Compound; Symmetry; Case; Functional; Remark; Result
ZB AsGa; -; defect pair of Si incorporated on the As sublattice and Si incorporated on the As sublattice, charge -1, spin 1/2, about C2v symmetry, nucleus: As with 4 Ga at 2.45 to 2.46 Å, 8.05 Å from the atom with the most spin, mean of 2 alike; HSE; probably depends on the cell's size; "⁷⁵As nuclear quadrupole coupling constant 8.83 MHz; quadrupole asymmetry parameter 0.22; atomic spin population (Voronoi partitioning) 0.019 electrons; integrated p spin density inside the atomic PAW sphere 0.012 electrons"
polar orthorhombic (Pca21) ZrO2 with La on 6.25% of the cation sites and Mo on 3.12% of the cation sites; -; stress-free, one quasi-random Zr29La2MoO64 cell, uniform polarization reversal with oxygen crossing the cation planes, through Pbcm; r²SCAN+rVV10; -; "cell volume per cation at the saddle point 33.80 Å^3; calculated electronic band gap (at the transition state) 2.23 eV"
perovskite SrTiO3 supercell of 8 formula units with 1 Sr replaced by Bi and another 1 by Na; -; lowest-energy supercell configuration found, free of stress, orthorhombic Pmm2, pseudocubic cell edges a ≤ b ≤ c; LDA; "the same calculation in PBEsol on the r2SCAN+rVV10 structure missed its lab check; functionals give different space groups"; "ε_∞,aa 6.63; ε_∞ along b 6.41; optical permittivity ε_∞ along c 6.06"
the reaction Ru(chd)(CO)3* + O* → Ru(cyclo[CH2CHCHCHCHCH])(CO)3* + OH* on Ru(10-15) precovered with 5.9 O per nm²; -; 1.69 nm² cell, chd: 1,3-cyclohexadiene; RPBE//rev-vdW-DF2; "a ligand is bound by another atom than usual; the layer rearranges into a higher form than its reference, and a lower one may exist; an adsorbed state may be short-lived; the search may have missed a lower arrangement of the layer"; activation barrier from reactants adsorbed at infinite separation 1.53 eV
SiH4 adsorbed on Si-terminated IrSi(011) (axes b < a < c) precovered with 5.1 F per nm²; -; 1.57 nm² cell; RPBE//rev-vdW-DF2; "the same calculation in rev-vdW-DF2 missed its lab check on clean surfaces; an adsorbed state may be short-lived; it may split as it lands"; adsorption energy (negative values indicate binding) 0.03 eV
HfZrO4; Pc; Ta on Hf's site next to interstitial H, an ordered alloy, in its lowest form at each charge; DD-r²SCAN; not checked against measurements; "double acceptor level (−/2−) above E_v 5.43 eV; pressure derivative of the (-1/-2) level position above the valence-band maximum 16 meV/GPa; pressure coefficient of the depth of the (-1/-2) charge transition level below the conduction band edge -3 meV/GPa"
interstitial O near the interface of SiO2 on Si0.75Ge0.25(110) strained to Si; -; 1.8 Å into the Si0.75Ge0.25 from interface 1, 2 Si neighbours at charge 0, 2 Si at charge -2; r²SCAN; "one site in one model; shallow levels aren't counted"; equilibrium defect charge state across the full band gap of Si0.75Ge0.25 0.00 e
Rh; Fm-3m, cubic; isolated 3.95 nm thick (111) slab, 18-layer slab at 300 K, current in the [10-1] direction; PBEsol on rescaled r²SCAN geometries; "not checked against measurements; functionals differ widely on its moments"; "conductance per unit width in the ballistic limit 94.2 G₀/nm; ballistic electrical conductance divided by cross-section area 1.86 ×10¹⁵ S/m²; per-area ballistic conductance ratio (G/A)/(G/A)_bulk 0.799; σ/σ_bulk (same constant τ) 0.667"
amorphous In-Ga-Zn oxide (In:Ga:Zn = 1:3:2); -; "O atom (neighbours Zn at 1.89 Å (which has 4 O), Ga at 1.90 Å (5 O), Ga at 1.99 Å (3 O); 3.13 Å from the defect) at an O vacancy holding one H (charge -1; as H on metal; the missing O was bonded to 2 Ga and 1 Zn; nearest metals Ga at 1.5 Å, Ga at 1.6 Å, Zn at 2.0 Å, Ga at 3.5 Å and Zn at 3.5 Å)"; r²SCAN; "not checked against measurements; a learned potential made the glass; metals trap two of the electrons, and in HSE06 such forms are almost never as stable as charge +1; without the cell's charged background, about 0.2 eV higher per unit of positive charge; with the core hole its sign may differ"; "O 1s binding energy shift without final-state effects, relative to the O average in the defect-free film -0.60 eV; initial-state ΔBE(O 1s) vs. the same atom without the defect -0.57 eV"
monoclinic HfO2; -; defect pair of Ca incorporated on the Hf sublattice and S incorporated on the O sublattice, charge -1, spin 1/2, on the O site with 3 Hf at a mean 2.08 Å, about C1 symmetry, nucleus: O with 3 Hf at 2.05 to 2.25 Å and 1 S at 2.35 Å, 2.35 Å from the atom with the most spin; DD-PBE0 on HSE06 geometries; this charge is never the stable one; "a_iso(¹⁷O) -54.3 MHz; ¹⁷O dipolar hyperfine coupling T (A∥ = a_iso + 2T) -44.9 MHz; quadrupolar coupling constant χ of oxygen-17 -2.86 MHz; atomic spin population (Voronoi partitioning) 0.267 electrons"
Ni2Si; Pnma; Fe on Si's site, rich limits set by the pure elements or spontaneous vacancies, ignoring other compounds; PBEsol on r²SCAN geometries; not checked against measurements; "heat of solution of bulk iron at the Ni-rich limit 0.10 eV; heat of solution of bulk iron at the Si-rich limit 1.98 eV"
ferroelectric Pca2_1 Hf0.5Zr0.5O2(001) film sandwiched between Mo(110) electrodes under short-circuit conditions; -; 8 cation planes thick, ordered alloy, bcc Mo strained to fit the film, abrupt single-domain model, polarization counted from cubic fluorite, with Zn in place of all the outermost cations and 1 O removed for each outermost cation at its top interface; RPBE on r²SCAN+rVV10 geometries; not checked against measurements; "Φ_Bn(P↑) − Φ_Bn(P↓), averaged over both interfaces -0.20 eV; net energy change on reversing the polarization from down to up -0.74 J/m^2"